DFT results

At the HSE06+D3(BJ) level, Te6As7P [Pm] shows a calculated band gap of 0.00 eV.